First-principles data

trigonal ordered Nb0.25Ta0.75Co2 (P3m1) was studied in PBE, where its calculated band gap equals 0.00 eV.
tetragonal Sr4Al2TaNbO12 (I4/mmm) was studied in HSE06@PBE, where its calculated band gap equals 2.77 eV.
rhombohedral Zn3Ga2O6 (R3m) (+4.5% shear strain between [11-20] and [1-100]) was studied in TPSS, where its calculated band gap equals 0.88 eV.
MgZn4CdSe6 (C2) was studied in PBE+D3, where its calculated band gap equals 1.32 eV.
Pb2GaSbO6 (P4/mmm) (+2% biaxial strain in the (100) plane, other dimensions held) was studied in PBE0@PBE, where its calculated band gap equals 2.25 eV.
Within r2SCAN, hcp aluminum (P63/mmc) (+4.5% shear strain between [1-100] and [11-20]) is found to have a calculated band gap of 0.00 eV. As measured, unstrained Al (phase not stated) has a band gap of 0 eV (a metal, no gap).
rhombohedral Zn2Ga3AlO8 (R-3m) (+1.5% biaxial strain in the (0001) plane) was studied in GLLB-SC, where its calculated band gap equals 4.87 eV.
Within GFN1-xTB (tight binding), 33R-SiC (R3m) is found to have a calculated band gap of 2.27 eV. As measured, it has a band gap of 3.0 eV (33R, 4.2 K).
Within optB88-vdW, tetragonal Cs2YAgCl6 (I4/mmm) is found to have a calculated band gap of 3.89 eV.
Within HSE06@PBE, monoclinic GaAl2InO6 (Cm) (-1% biaxial strain in the (001) plane) is found to have a calculated band gap of 3.93 eV.
Within SCAN, ScSr2TaO6 (Pmm2) is found to have a calculated band gap of 1.76 eV.
rhombohedral SrCu2Ga (R-3m) (+0.5% uniaxial strain along [0001]) was studied in r2SCAN, where its calculated band gap equals 0.00 eV.
trigonal InAlAsSb (P3m1) was studied in HSE06, where its calculated band gap equals 0.00 eV.
Within r2SCAN+D3(BJ), rhombohedral Sn2PbSi (R3m) (+1% uniaxial strain along [0001]) is found to have a calculated band gap of 0.00 eV.
B20 CoSi (P213) (+1% biaxial strain in the (001) plane) was studied in PBE0, where its calculated band gap equals 0.00 eV.
Within LAK, orthorhombic ordered Ta0.5Nb0.5P (Imm2) (+1.5% shear strain between [010] and [001]) is found to have a calculated band gap of 0.00 eV.
PbSi3Ge4 (P3m1) was studied in PBEsol, where its calculated band gap equals 0.00 eV.
Within mBJ, K2S (Pnma) (on the lattice of Rb2S) is found to have a calculated band gap of 4.46 eV.
Within r2SCAN, LaSb5O12 (R-3m) is found to have a calculated band gap of 3.67 eV.
Within GW (G0W0@PBE), orthorhombic ordered Sn0.5Si0.5O2 (Cmmm) (-0.5% biaxial strain in the (001) plane) is found to have a calculated band gap of 4.29 eV.
Within WC, tetragonal BST50 (BaSrTi2O6) (P4/mmm) is found to have a calculated band gap of 1.75 eV. Experimentally, Ba0.5Sr0.5TiO3 (alloy, Pm-3m) has an optical gap of 3.2 eV (film, spin-coated at 8000 rpm on Si, annealed at 850 C, Tauc plot from reflectance).
Within WC, Mg2HfSiP4 (I-4) (at 10 GPa) is found to have a calculated band gap of 0.00 eV.
Within PBEsol, tetragonal NiCoAl2 (P4/mmm) is found to have a calculated band gap of 0.00 eV.
tetragonal ordered InP0.5As0.5 (P-4m2) was studied in PBEsol (remark: doubtful: the gap is so narrow that the bands may be crossed or inverted), where its calculated band gap equals 0.06 eV.